Calculated properties

4H-SiC (P63mc), As on Si's site next to Ga on Si's site, 4H polytype, charge 0, on the Si site with 4 C at 1.88 to 1.89 Å and the Si site with 4 C at 1.89 to 1.90 Å, atom: As with 4 C at 1.89 to 1.93 Å, part of the defect by DFT (r2SCAN) -> ground-state partial charge on arsenic from Bader analysis 1.35 e
pristine GaAs(110), surface As atom (bonded to 3 Ga, and to W of the adsorbate; 0.3 Å below the adsorbate-free surface's top heavy atom) beside the adsorbed product of the step WF6 → WF5* + F*, surface coverage 0.74 nm⁻² by r2SCAN on r2SCAN+rVV10 geometries (remark: the product may have lower forms) -> initial-state Bader charge of As (no core hole) -0.74 e